First-principles data

With optB88-vdW, we obtain for Nb substituting for W (next to 3 Se and 3 Te) in TaW3Se6Te2 (P-6m2) (1 in 9) a density of states within about 0.4 eV of the Fermi energy of 0.349 states/eV per atom. With r²SCAN+D3(BJ), we obtain for neutral interstitial Ga in trigonal In<sub>2</sub>Ga<sub>4</sub>N<sub>5</sub>As (P3, no. 143) (36-atom supercell, elemental reference states) a defect formation enthalpy ΔH<sub>f</sub> of 6.0 eV. Calculations on Ta3Ni4 (I4/mmm) with PBEsol yield an enthalpy of formation of -0.3 eV atom⁻¹. With PBEsol, we obtain for monoclinic Mg<sub>2</sub>Hf<sub>2</sub>Pt<sub>4</sub>SbAs<sub>3</sub> (C2, no. 5) a mixing energy relative to MgHfPt<sub>2</sub>Sb<sub>2</sub> and MgHfPt<sub>2</sub>As<sub>2</sub> in the I-42d structure of 12.20 meV per atom. With r2SCAN, we obtain for the orthorhombic YWB<sub>4</sub>(010) surface (Pbam, no. 55) (17.4 Å thick) a work function of 4.3 eV. With PET-OMat-S+D3(BJ) (machine-learned potential), we obtain for monoclinic Al<sub>5</sub>GaSe<sub>6</sub> (Cm, no. 8) an enthalpy of formation of -0.6 eV atom⁻¹. With LDA, we obtain for CoNi3Al2 (P4mm) a density of states within about 0.4 eV of the Fermi energy of 1.190 states/eV per atom and a largest atomic spin magnetic moment of 0.000 Bohr magnetons. With HSE06, we obtain for β-Y2NCl3 (C2/m) a calculated widest DOS gap near the Fermi level E<sub>F</sub> of 3.109 eV and a calculated E<sub>LUMO</sub> − E<sub>HOMO</sub> of 3.109 eV. With r2SCAN, we obtain for the L12 ScRh<sub>3</sub>(311) surface (4.7 Å thick) a mean NN distance of 2.550 Å, a slab thickness between the outermost nuclei of 3.586 Å and a minimum distance between any two atoms of 2.506 Å. With HISS, we obtain for the tetragonal Ba<sub>2</sub>HfSe<sub>4</sub>(100) surface (I4/mmm, no. 139) (12.8 Å thick) an electron affinity χ of 3.4 eV. With vdW-DF3-opt1, we obtain for an In-on-Ga substitution (site 1 of 4) in triclinic Ga<sub>4</sub>Al<sub>4</sub>NP<sub>7</sub> (P1, no. 1) (substitution level 1/8) a calculated E<sub>LUMO</sub> − E<sub>HOMO</sub> of 0.178 eV. With HSEsol, we obtain for the (11-20) surface of TiVC2 (P63/mmc) (6.0 Å film) a calculated band gap E<sub>g</sub> of 0.0 eV. Calculations on Y substituting for Sc in ScCuIn (P63/mmc) (1 in 12) with r2SCAN yield a density of states within about 0.4 eV of the Fermi energy of 0.638 states/eV per atom. Calculations on a Sn-on-P substitution in monoclinic Cs<sub>3</sub>BP<sub>2</sub> (C2/c, no. 15) (substitution level 1/8) with PET-OMat-S (machine-learned potential) yield a substitution energy E<sub>sub</sub> of 2.0 eV. With BEEF-vdW, we obtain for the trirutile WV<sub>2</sub>O<sub>6</sub>(001) surface (8.6 Å thick) a density of states within about 0.2 eV of the Fermi energy of 0.490 states/eV per atom, a spin polarisation in the vicinity of the Fermi level of 94.78 % and a largest atomic spin magnetic moment of 1.648 Bohr magnetons. Calculations on a neutral P-on-S antisite (site 1 of 2) in La6SiP2S3 (C2/m) (36-atom cell) with PBEsol (remark: doubtful: it relaxed to a cell whose proportions differ from the given one's by over 8%) yield a density of states within about 0.4 eV of the Fermi energy of 0.338 states/eV per atom.